trigonal RbTiIO₆ [P312] / r²SCAN / valence-band separation Ev1 − Ev2 0.17 eV
K2SiCl6 [Fm-3m] / r2SCAN+rVV10 / valence-band separation Ev1 − Ev2 0.00 eV
triclinic C₈H₈N₄O₂ [P1̄] / r2SCAN+rVV10 / valence-band separation Ev1 − Ev2 0.30 eV
cubic K₂LaAtO₆ [Fm3̄m] / r²SCAN / valence-band separation Ev1 − Ev2 0.00 eV
monoclinic Tl₃ErBr₆ [C2] / r2SCAN+rVV10 / valence-band separation Ev1 − Ev2 0.19 eV
K2BaCdBiSb [Pmc21] / r2SCAN+rVV10 / valence-band separation Ev1 − Ev2 0.00 eV
orthorhombic Cs₂CrO₄ [Pnma] / r²SCAN / valence-band separation Ev1 − Ev2 0.00 eV
rhombohedral ZrNb(PO₄)₃ [R3c] / r²SCAN / valence-band separation Ev1 − Ev2 0.00 eV
triclinic Pb₂VO₂F₅ [P1̄] / r²SCAN / valence-band separation Ev1 − Ev2 0.14 eV
monoclinic Cs₂CdBr₄ [P2₁/c] / r2SCAN+rVV10 / valence-band separation Ev1 − Ev2 0.00 eV
CaPb2P2 [P63/mmc] / r2SCAN+rVV10 / valence-band separation Ev1 − Ev2 0.79 eV
CdAl4As4S [R3m] / r²SCAN / valence-band separation Ev1 − Ev2 0.00 eV
tetragonal Tl₄Ca₃F₁₀ [I4/mmm] / r²SCAN / valence-band separation Ev1 − Ev2 0.00 eV
monoclinic C₁₆H₆Cl₂N₄ [P2₁/c] / r2SCAN+rVV10 / valence-band separation Ev1 − Ev2 0.00 eV
Na4PbGe2S6 [C2] / r²SCAN / valence-band separation Ev1 − Ev2 0.75 eV
monoclinic C₁₂H₈Ca₂O₆ [P2₁/c] / r2SCAN+rVV10 / valence-band separation Ev1 − Ev2 0.00 eV
rhombohedral CsYBe₂F₈ [R32] / r²SCAN / valence-band separation Ev1 − Ev2 0.00 eV
monoclinic P₄O₈ [C2/c] / r2SCAN+rVV10 / valence-band separation Ev1 − Ev2 0.06 eV
ZnRh2O4 [Fd-3m] / r²SCAN / valence-band separation Ev1 − Ev2 0.00 eV
triclinic C₁₃H₁₃F₃O₂ [P1̄] / r2SCAN+rVV10 / valence-band separation Ev1 − Ev2 0.02 eV
rhombohedral Cu₃TaTe₃S [R3m] / r2SCAN+rVV10 / valence-band separation Ev1 − Ev2 0.17 eV
Cs2KPaS4 [P2/m] / r2SCAN+rVV10 / valence-band separation Ev1 − Ev2 0.28 eV
monoclinic Cs₂Mg₃F₈ [C2/m] / r²SCAN / valence-band separation Ev1 − Ev2 0.04 eV
Dy2(SO3)2(SO4)·2H2O [C2/c] / r²SCAN / valence-band separation Ev1 − Ev2 0.00 eV